| crystal | space group | case | theory | remark | result |
|---|---|---|---|---|---|
| monoclinic SrGeN$_{2}$ | P2$_{1}$/c, #14 | - | r2SCAN+SOC | doubtful | directionally averaged hole effective mass (harmonic mean) 1.981 mₑ |
| orthorhombic sodium strontium tantalum oxide NaSrTa$_{2}$O$_{6}$ | Cmmm, #65 | neutral vacant O site (Va$_\text{O}$) (site 3 of 3), supercell size: 30 atoms | r²SCAN | doubtful: a label or description may not fit the structure that was computed | mean radial displacement of the defect's first coordination shell (positive outward) -0.066 Å; greatest distance moved by any host atom 0.423 Å |
| cubic Y$_{2}$PdGa intermetallic | Fm$\bar{3}$m, #225 | (110) surface plane, 12.4 Å thick film | r²SCAN | - | workfunction 3.45 eV |
| Si2CGe | Fmm2 | (110) surface, 6.5 Å film | HSE | - | IP 5.07 eV |
| orthorhombic magnesium ruthenium silicide MgRuSi$_{4}$ | Fmmm, #69 | neutral vacant Mg site (Va$_\text{Mg}$), supercell size: 24 atoms | r²SCAN | - | mean radial displacement of the defect's first coordination shell (positive outward) -0.127 Å; greatest distance moved by any host atom 0.168 Å |
| rhombohedral tungsten carbide W$_{4}$C$_{3}$ | R$\bar{3}$m, #166 | (11$\bar{2}$0) surface plane, 7.5 Å thick film | HSE | - | workfunction 4.53 eV |
| monoclinic calcium copper silicide Ca$_{3}$Cu$_{4}$Si$_{2}$ | C2/m, #12 | - | PET-OMat-S (machine-learned potential) | without LO-TO splitting | maximum zone-center phonon frequency (no LO-TO splitting) 311 cm-1 |
| trigonal Hf$_{2}$TiSe$_{3}$Te$_{3}$ | P3m1, #156 | As on the Te site (As$_\text{Te}$) (site 3 of 3), 1/12 substitution | rVV10 | - | DOS near E$_{F}$ (about ±0.4 eV) 0.290 states/eV per atom |